DFT results

According to r2SCAN, low-temperature Al11Mn4 has a total magnetic moment per atom of 0.14 μB per atom.

At the r2SCAN+U level, MgMn2SnO6 (R3) shows a total magnetic moment per atom of 0.80 μB per atom.

At the r2SCAN level, Sr6CoC2N7 (P21212) shows a total magnetic moment per atom of 0.00 μB per atom.

At the r2SCAN level, GdCuO3 (Pnma) shows a total magnetic moment per atom of 0.00 μB per atom.

At the r2SCAN+U level, FeTaO4 (P2/c) shows a total magnetic moment per atom of 0.00 μB per atom.

At the r2SCAN level, Ba2AgF6 (Cmce) shows a total magnetic moment per atom of 0.11 μB per atom.

According to r2SCAN+U, Cr3RbO8 (C2/m) has a total magnetic moment per atom of 0.00 μB per atom.

According to r2SCAN+rVV10, CrAsSe4 (C2/m) has a total magnetic moment per atom of 0.38 μB per atom.